Simulation summary

Crystal  Symmetry  Case  Functional  Remark  Result
RuAl  Pm$\bar{3}$m  V_Ru-V_Al divacancy  r²SCAN  not checked against measurements; its lowest form is 2 × Ru vacancy plus Ru on Al's site; a lower path may exist; uses lower magnetic states in which it wasn't relaxed; an unusually large prefactor, for which the harmonic approximation is untested  Vineyard prefactor 6500 THz
Si_ad on Si-terminated C40-NbSi$_{2}$(10$\bar{1}$1)  -  top atoms shifted to the lowest form found in the cut's own cell  r²SCAN  not checked against measurements; this form of the face wouldn't be stable in equilibrium  hop-rate prefactor along [010] (Vineyard, harmonic approximation) 110 THz; imaginary frequency at the top of the migration barrier along [010], given as a positive number 1.8 THz
single Al vacancy at the mixed Al/Ru-terminated Ru$_{2}$Al$_{3}$(110) surface (Os$_{2}$Al$_{3}$ type)  -  ideal cut  r²SCAN  not checked against measurements; its lowest form is Ru vacancy plus Ru on Al's site; this ideal face wouldn't be stable in equilibrium; uses lower magnetic states in which it wasn't relaxed  harmonic TST attempt frequency for the hop across [$\bar{1}$10] 87 THz; magnitude of the imaginary phonon frequency at the diffusion saddle point, across [$\bar{1}$10] 3.7 THz
the Co vacancy on Si-terminated fluorite CoSi2(111)  -  ideal cut, lowest-energy termination  r²SCAN  not checked against measurements; the vibrations may not be converged with the k-points; the saddle point is unconfirmed; the vibrations' electronic state is unsure; this ideal face wouldn't be stable in equilibrium  HTST prefactor 4.8 THz
the Ni adatom on Al/Ni-terminated D513 Ni2Al3(01-11)  -  ideal cut, lowest-energy termination  r²SCAN  not checked against measurements; a lower form of the defect may exist; uses lower magnetic states in which it wasn't relaxed; this ideal face wouldn't be stable in equilibrium  harmonic TST attempt frequency for the hop across [100] 17 THz; magnitude of the imaginary phonon frequency at the diffusion saddle point, across [100] 2.7 THz
surface vacancy in fcc Al(331)  -  ideal cut  r²SCAN  not checked against measurements  harmonic TST attempt frequency for the hop across [$\bar{1}$10] 53 THz; magnitude of the imaginary phonon frequency at the diffusion saddle point, across [$\bar{1}$10] 2.0 THz
Cu adatom on the (311) surface of fcc Cu  -  ideal cut  r²SCAN  not checked against measurements  harmonic TST attempt frequency for the hop across [0$\bar{1}$1] 55 THz; magnitude of the imaginary phonon frequency at the diffusion saddle point, across [0$\bar{1}$1] 2.0 THz
Ir adatom on the (100) surface of fcc Ir  -  ideal cut  r²SCAN  not checked against measurements; uses lower magnetic states in which it wasn't relaxed  HTST prefactor 1.4 THz; imaginary-mode frequency magnitude ν$_{i}$ at the TS 1.2 THz
Y vacancy on the Y-terminated (010) surface of CrB-type YSi  -  ideal cut, lowest-energy termination  r²SCAN  not checked against measurements; uses lower magnetic states in which it wasn't relaxed; this ideal face wouldn't be stable in equilibrium  harmonic TST attempt frequency for the hop across [001] 20 THz; magnitude of the imaginary phonon frequency at the diffusion saddle point, across [001] 2.1 THz
Ru adatom on the Ru/Si-terminated (211) surface of CsCl-type RuSi  -  ideal cut  r²SCAN  not checked against measurements; its lowest form is Ru on Si's site plus Si adatom; may include the magnetism of the slab's underside; uses lower magnetic states in which it wasn't relaxed; this ideal face wouldn't be stable in equilibrium  hop-rate prefactor along [01$\bar{1}$] (Vineyard, harmonic approximation) 90 THz; imaginary frequency at the top of the migration barrier along [01$\bar{1}$], given as a positive number 0.9 THz
Si vacancy on the Si/Zr-terminated (001) surface of C49 ZrSi$_{2}$  -  ideal cut  r²SCAN  not checked against measurements; this ideal face wouldn't be stable in equilibrium  hop-rate prefactor along [100] (Vineyard, harmonic approximation) 17 THz; imaginary frequency at the top of the migration barrier along [100], given as a positive number 4.2 THz
single La vacancy on Si-terminated LaSi$_{2}$(112) (ThSi$_{2}$ type)  -  ideal cut, lowest-energy termination  r²SCAN  not checked against measurements; a lower path may exist; this ideal face wouldn't be stable in equilibrium  harmonic TST attempt frequency for the hop across [$\bar{1}$10] 7.4 THz; magnitude of the imaginary phonon frequency at the diffusion saddle point, across [$\bar{1}$10] 1.1 THz